VRb₂Cs₃F₉ (P1̄)
functional: r2SCAN+U
on-site magnetic moment m_V: 0.79 μ_B

CuBa₃ (P4/mmm)
functional: r²SCAN
on-site magnetic moment m_Cu: -0.07 μ_B

ScPt₂Ba₃O₉ (P3̄m1)
functional: r²SCAN
on-site magnetic moment m_Pt: 0.17 μ_B

Ga₃PtRh₂ (P3̄m1)
functional: r²SCAN
on-site magnetic moment m_Pt: 0.08 μ_B

ZnPt₆Rh₂ (C2/m)
functional: r²SCAN
on-site magnetic moment m_Rh: 0.69 μ_B

Ni2Rh4Sn2B (I4/mmm)
functional: r²SCAN
on-site magnetic moment m_Ni: 0.34 μ_B
on-site magnetic moment m_Rh: 0.10 μ_B

Mn₂CoNa₂S₆ (C2/m)
functional: r²SCAN
on-site magnetic moment m_Co: 0.08 μ_B
on-site magnetic moment m_Mn: 3.42 μ_B

MnZn₂F₆ (R3)
functional: r2SCAN+U
on-site magnetic moment m_Mn: 4.22 μ_B

barysilite MnPb₈Si₆O₂₁
functional: r2SCAN+U
on-site magnetic moment m_Mn: 4.31 μ_B

AmLi₃Br₆ (C2)
functional: r2SCAN+rVV10
on-site magnetic moment m_Am: 5.85 μ_B

Mn2NiSi (F-43m)
functional: r²SCAN
on-site magnetic moment m_Ni: 0.20 μ_B
on-site magnetic moment m_Si: 0.04 μ_B

SnMn₂CsBr₈ (P3̄)
functional: r2SCAN+U+rVV10
on-site magnetic moment m_Mn: 4.33 μ_B
on-site magnetic moment m_Sn: -0.20 μ_B